Calculated properties

Compound  Case  Functional  Remark  log10 of the desorption rate constant in s⁻¹ at 200 °C  log10 of the desorption rate constant in s⁻¹ at 300 °C  log10 of the desorption rate constant in s⁻¹ at 400 °C
CH3CH2CH2N(CH3)CH3 adsorbed on the Ni/Si termination of NiSi(111)  -  detailed balance with unit sticking on r²SCAN+rVV10//rev-vdW-DF2  the same calculation in rev-vdW-DF2 missed its lab check on binding energies  1.7  4.5  6.5
PH3/Cu(111)  -  detailed balance with unit sticking on rev-vdW-DF2  this method missed its lab check on binding energies  7.4  8.7  9.5
Rh(cod)Cp adsorbed on Rh(211)  cod: 1,5-cyclooctadiene  detailed balance with unit sticking on rev-vdW-DF2  this method missed its lab check on binding energies  -15.5  -9.5  -5.3
I adatom on Si-terminated PtSi(011) (b < a < c setting)  -  detailed balance with unit sticking on RPBE//rev-vdW-DF2  the same calculation in rev-vdW-DF2 missed its lab check on binding energies  -10.2  -6.0  -3.1
EtCpH(ads) on Ni(111)  EtCpH: 1-ethylcyclopentadiene  detailed balance with unit sticking on optB88-vdW//rev-vdW-DF2  the same calculation in rev-vdW-DF2 missed its lab check on binding energies  0.0  3.2  5.4
HCN adsorbed on Ir(211)  -  detailed balance with unit sticking on optB88-vdW//rev-vdW-DF2  the same calculation in rev-vdW-DF2 missed its lab check on binding energies  -3.6  -0.1  2.3
CH3CH2CHCH2/Mo(110)  -  detailed balance with unit sticking on RPBE//rev-vdW-DF2  the same calculation in rev-vdW-DF2 missed its lab check on binding energies  11.0  12.2  13.1
SiF2 adsorbed on Si-terminated Mo3Si(110)  -  detailed balance with unit sticking on r²SCAN+rVV10//rev-vdW-DF2  the same calculation in rev-vdW-DF2 missed its lab check on binding energies  -7.0  -2.9  -0.1
SiF3CH3(ads) on Si-terminated WSi2(112), tetragonal phase  -  detailed balance with unit sticking on r²SCAN+rVV10//rev-vdW-DF2  the same calculation in rev-vdW-DF2 missed its lab check on binding energies  12.4  12.9  13.1
adsorbed H2O on Sc–Si-terminated ScSi(010) (lattice constants ordered c < a < b)  -  detailed balance with unit sticking on optB88-vdW//rev-vdW-DF2  the same calculation in rev-vdW-DF2 missed its lab check on binding energies  6.3  7.8  8.8
C2H2 adsorbed on Si-terminated tetragonal MoSi2(112)  -  detailed balance with unit sticking on rev-vdW-DF2  this method missed its lab check on binding energies  -6.7  -2.5  0.4
CH2NH adsorbed on Si-terminated IrSi(011) (axes b < a < c)  -  detailed balance with unit sticking on RPBE//rev-vdW-DF2  the same calculation in rev-vdW-DF2 missed its lab check on binding energies  8.7  10.3  11.4
IrI3 adsorbed on Al/Ir-terminated IrAl(110)  -  detailed balance with unit sticking on optB88-vdW//rev-vdW-DF2  the same calculation in rev-vdW-DF2 missed its lab check on binding energies; some starts fell apart, so it may be short-lived  -40.8  -30.4  -23.2
HCHO/W(110)  -  detailed balance with unit sticking on optB88-vdW//rev-vdW-DF2  the same calculation in rev-vdW-DF2 missed its lab check on binding energies  -7.6  -3.3  -0.3
AlH2Cl adsorbed on the Al/Ni termination of NiAl(110)  -  detailed balance with unit sticking on optB88-vdW//rev-vdW-DF2  the same calculation in rev-vdW-DF2 missed its lab check on binding energies  -2.4  0.9  3.2
Al(N(CH3)2)I2 adsorbate on Al3Ti(110) with Al termination  -  detailed balance with unit sticking on rev-vdW-DF2  this method missed its lab check on binding energies  -9.4  -4.5  -1.1
cyclo-CH2CH2CH2CH2CH2 adsorbed on Ru(10-15)  -  detailed balance with unit sticking on rev-vdW-DF2  this method missed its lab check on binding energies  8.4  9.8  10.8
cyclo[CH(SiI3)CHCHCHCH] on Si-terminated C54 TiSi2(111)  -  detailed balance with unit sticking on rev-vdW-DF2  this method missed its lab check on binding energies  9.9  11.6  12.8
RuCl2(CO)3 adsorbed on Ru/Si-terminated CsCl-type RuSi(110)  -  detailed balance with unit sticking on optB88-vdW//rev-vdW-DF2  the same calculation in rev-vdW-DF2 missed its lab check on binding energies  -14.1  -8.4  -4.5
CH3Cl adsorbed on Si-terminated MnP-type RhSi(011) (axes b < a < c)  -  detailed balance with unit sticking on r²SCAN+rVV10//rev-vdW-DF2  the same calculation in rev-vdW-DF2 missed its lab check on binding energies  9.9  10.6  11.1
AlCp adsorbed on Al/Rh-terminated RhAl(110)  -  detailed balance with unit sticking on r²SCAN+rVV10//rev-vdW-DF2  the same calculation in rev-vdW-DF2 missed its lab check on binding energies  -21.1  -14.6  -10.1
Al(CH3CH(CH2)CH3)3 adsorbed on Al-terminated γ-TiAl(110)  -  detailed balance with unit sticking on r²SCAN+rVV10//rev-vdW-DF2  the same calculation in rev-vdW-DF2 missed its lab check on binding energies; some starts fell apart, so it may be short-lived; the slab's lower magnetic state isn't used  6.6  8.8  10.3
atomic I adsorbed on Ni-terminated δ-Ni2Si(100) (axes b < a < c)  -  detailed balance with unit sticking on rev-vdW-DF2  this method missed its lab check on binding energies  -18.6  -12.9  -8.9
H2O adsorbed on the Co/Si termination of CoSi(100)  -  detailed balance with unit sticking on RPBE//rev-vdW-DF2  the same calculation in rev-vdW-DF2 missed its lab check on binding energies  13.0  13.4  13.6
CH2CHCCH/β-Mo2N(001) (mixed Mo/N termination)  -  detailed balance with unit sticking on RPBE//rev-vdW-DF2  the same calculation in rev-vdW-DF2 missed its lab check on binding energies; the program warned about an electronic state  -4.3  -0.2  2.6
Al(CH3)Br2 adsorbed on the Al/Sc termination of Al3Sc(111)  -  detailed balance with unit sticking on rev-vdW-DF2  this method missed its lab check on binding energies; some starts fell apart, so it may be short-lived  -2.8  0.6  2.9
CH3I adsorbed on N-terminated ε-TaN(10-11)  -  detailed balance with unit sticking on rev-vdW-DF2  this method missed its lab check on binding energies  0.0  2.6  4.4
HMe-amd adsorbed on Al/Co-terminated CoAl(110)  HMe-amd: N,N'-dimethylacetamidine  detailed balance with unit sticking on rev-vdW-DF2  this method missed its lab check on binding energies  1.2  4.5  6.8
MoI3(ads) on Mo5Si3(110) with Si termination  -  detailed balance with unit sticking on optB88-vdW//rev-vdW-DF2  the same calculation in rev-vdW-DF2 missed its lab check on binding energies  -40.2  -29.9  -22.6
CH3C(CH2)CH3/θ-CuAl2(001) (Al-terminated)  -  detailed balance with unit sticking on r²SCAN+rVV10//rev-vdW-DF2  the same calculation in rev-vdW-DF2 missed its lab check on binding energies  5.6  7.7  9.1
NH3* on Si-terminated TiSi(210) (cell axes b < c < a)  -  detailed balance with unit sticking on rev-vdW-DF2  this method missed its lab check on binding energies  3.5  5.5  6.9
HN(CH3)2(ads) on RuAl(100) with Al termination  -  detailed balance with unit sticking on rev-vdW-DF2  this method missed its lab check on binding energies  5.8  7.7  9.0